Simulation summary

Task: estimate the ωB97M-V//ωB97X-D3(BJ) result for the gas-phase dissociation ZnEt(OtBu)⁺ → Zn(OtBu) + C2H5⁺ (remark: not checked against measurements).
Answer: dissociation energy at 0 K 2.35 eV